Compound & Space group & System & Functional & Remark & Defect formation energy ΔH$_{D}$,q (q = +2, E$_{F}$ = E$_{V}$) [eV] & Defect formation energy ΔH$_{D}$,q (q = +1, E$_{F}$ = E$_{V}$) [eV] & Defect formation energy ΔH$_{D}$,q (q = 0, E$_{F}$ = E$_{V}$) [eV] \\
\hline
Ag2Ga2Te3Se & C2 & Tb on Ag's site, in the growth that favours it most & r2SCAN+rVV10 with HSE06 band edges & further charges may be stable & 1.47 & 2.45 & 3.39 \\